{"compound": "BHN(C(CH3)(NCH3))(CH3) adsorbed on Ru(10-11)", "method": "rev-vdW-DF2", "remark": "some starts fell apart, so it may be short-lived", "d(B_ads–Ru_surf), shortest [Å]": 2.16, "d(H_ads–Ru_surf), shortest [Å]": 1.96, "d(N_ads–Ru_surf), shortest [Å]": 2.12, "d(C_ads–Ru_surf), shortest [Å]": 2.11, "adsorbate B–H bond length [Å]": 1.37, "adsorbate B–N bond length [Å]": 1.51}